First-principles data

Cd2(SO4)(OH)2 [C2/c] | DFT (r2SCAN) (remark: without LO-TO splitting) | highest Γ-point phonon frequency 3655 cm^-1
AuSbSr2 [Fm-3m] | r²SCAN+rVV10 (remark: without LO-TO splitting) | highest Γ-point phonon frequency 122 cm^-1
Gd5O12Ru2 [C2/m] | DFT (r2SCAN) (remark: without LO-TO splitting) | highest Γ-point phonon frequency 714 cm^-1
CoF6Y [C2] | r²SCAN+U (remark: without LO-TO splitting) | highest Γ-point phonon frequency 589 cm^-1